Computed values

Calculations on Ag2O3 (Fdd2, no. 43) with DFT (r2SCAN) yield a ρ of 7.00 g/cm3, an E_hull (compound itself excluded from the hull) of 86 meV per atom and an atomisation energy per atom of 2.90 eV/atom. As measured, it has a density of 7.084 g/cm³.